DFT results

Q: What does r2SCAN+rVV10 give for the reaction Si-O + H2 → Si-H + H-O of one molecule with one Si-O bond in Si₃₀B₈O₇₂ glass (a borosilicate with cation ratio B:Si = 4:15) (a single typical 1.62 Å bond between the attacked Si (bound to 4 O) and the leaving O (bound to 2 Si, bond angle 136°)) (remark: this method missed its lab check on reaction energies; the glass is a bond-switching model)?
A: The free energy change of the reaction at 25 °C with every gaseous species at 1 bar is 1.85 eV, the free energy change of the reaction at 400 °C with every gaseous species at 1 bar is 2.32 eV and the free energy change of the reaction at 900 °C with every gaseous species at 1 bar is 2.95 eV.

Task: estimate the r2SCAN+rVV10 result for the reaction Zn-O + NH3 → Zn-NH2 + H-O of one molecule with one Zn-O bond in amorphous phase of InGaZnO₄ (one representative 1.97 Å Zn–O bond, attacked Zn bonded to 5 O, leaving O bonded to 1 Ga, 1 Zn and 1 In at 99° and 126° to the bond) (remark: this method missed its lab check on reaction energies; a learned potential made the glass; other bonds change too; the search is unsure in glasses with a metal; the attacked bond doesn't fully break).
Answer: free energy change of the reaction at 25 °C with every gaseous species at 1 bar 1.97 eV, free energy change of the reaction at 400 °C with every gaseous species at 1 bar 2.63 eV and free energy change of the reaction at 900 °C with every gaseous species at 1 bar 3.47 eV